Simulation summary

Compound & Case & Theory & Remark & Electric quadrupole coupling constant C_Q of the O-17 nucleus [MHz] \\
\hline
amorphous InGaZnO$_{4}$ with a low mass density of 5.53 g cm⁻³ & O atom (bonded to 2 In and 2 Zn; to 2 In and 1 Zn without the defect; 2.89 Å from the defect) at an O vacancy (charge 0; the missing O was bonded to 1 In and 2 Ga; nearest metals Ga at 1.5 Å, In at 1.7 Å, Ga at 2.5 Å, Zn at 3.3 Å and In at 3.4 Å) & LAK on r2SCAN geometries & such values missed their lab check; a learned potential made the glass & -2.62 \\